Simulation summary

ScTa2Ga4 (I4/mmm), (101) surface plane, 8.4 Å thick film
functional: r²SCAN
workfunction: 4.6 eV

Zr2InN (Cmcm), (001) surface, 9.2 Å film
functional: r²SCAN
workfunction: 3.4 eV

LaNiSiN (P4/nmm), (100) surface plane, 7.6 Å thick film
functional: r2SCAN+rVV10
workfunction: 3.0 eV

MgZn2 (C2/c), (001) surface plane, 12.1 Å thick film
functional: r²SCAN
workfunction: 3.8 eV

Ag2ZnF5 (Cmcm), (001) surface plane, 10.6 Å thick film
functional: r2SCAN+SOC
workfunction: 7.1 eV

CuZnOS (P3m1), (11-20) surface plane, 10.0 Å thick film
functional: GGA-PBEsol
workfunction: 5.6 eV

CaMgPt2Al (I-4m2), (100) surface plane, 10.2 Å thick film
functional: r2SCAN+D3(BJ)
workfunction: 3.7 eV

Hf3Ru2Ir (P4/mmm), (101) surface plane, 9.2 Å thick film
functional: r²SCAN
workfunction: 3.5 eV

HfTiCu, (110)-cut slab, t ≈ 11 Å, outermost Cu atoms replaced with Au
functional: HSE
remark: doubtful
workfunction: 4.0 eV

ScTiNi (Pnma), (001) surface plane, 7.3 Å thick film
functional: GGA-PBEsol
workfunction: 3.1 eV

TiTaNbRu3 (P4mm), (110) surface plane, 6.5 Å thick film
functional: vdW-DF2
workfunction: 4.3 eV

Ag4Cu (Cmcm), (001) surface plane, 8.0 Å thick film
functional: SOGGA
workfunction: 4.2 eV

TiCo2Al3 (P4/mmm), (110) surface, 6.0 Å film
functional: HSE
workfunction: 4.4 eV

ZrCoSi (P4/nmm), (100) surface plane, 13.0 Å thick film
functional: DFT-LDA
workfunction: 4.1 eV

GaSn2Bi (I-42d), (110) surface plane, 4.5 Å thick film
functional: WC
workfunction: 4.0 eV

Au3In2Sn (P21/m), (010) surface plane, 3.8 Å thick film
functional: r²SCAN
workfunction: 4.3 eV

Mg3PdAu (Cmcm), (001) surface plane, 9.4 Å thick film
functional: GGA-PBEsol
workfunction: 4.1 eV

IrRh3Cu3 (P63/m), (0001) surface plane, 10.8 Å thick film
functional: HSE
workfunction: 5.0 eV

Pd2AuCu3 (P4/mmm), (110) surface plane, 4.3 Å thick film
functional: HSE12s
workfunction: 4.9 eV

MoRu2, (0001)-cut slab, with a thickness of about 13 Å
functional: HSE
workfunction: 4.5 eV

La2Y3 (R-3m), (10-11) surface plane, 9.3 Å thick film
functional: vdW-DF2
workfunction: 2.3 eV

WPd5Cu4 (P4/mmm), (110) surface plane, 7.9 Å thick film
functional: r2SCAN+SOC
workfunction: 4.8 eV

SrNiSi3 (I4mm), (100) surface, 8.3 Å film
functional: DFT-LDA
workfunction: 4.0 eV

MgHfIr2 (P4/mmm), (110) surface plane, 6.8 Å thick film
functional: SCAN+rVV10
remark: doubtful
workfunction: 4.7 eV

CaLa2Pd2 (P4/mbm), (101) surface plane, 12.7 Å thick film
functional: r2SCAN+SOC
workfunction: 2.8 eV

NbMoSi (Pnma), (001) surface plane, 4.0 Å thick film
functional: SCAN+rVV10
workfunction: 4.4 eV

TaMoS2Se2 (P2/m), nanosheet, 1-layer slab
functional: HSE06+D3(BJ)
remark: doubtful
workfunction: 6.0 eV

W2MoGe2Si4 (I4mm), (110) surface plane, 9.1 Å thick film
functional: rMS-RPBEl
workfunction: 4.1 eV

NiAl4 (I4/mmm), (110) surface plane, 5.9 Å thick film
functional: HSE
workfunction: 4.5 eV

MgY3Pd2CuAl2 (Amm2), (110) surface plane, 5.7 Å thick film
functional: GGA-PBEsol
workfunction: 3.3 eV

HfTa6Mo2 (C2/m), (100) surface plane, 9.8 Å thick film
functional: GGA-PBEsol
workfunction: 4.1 eV

CoCuAl2 (Fm-3m), (110) surface plane, 10.2 Å thick film
functional: DFT-LDA
workfunction: 4.9 eV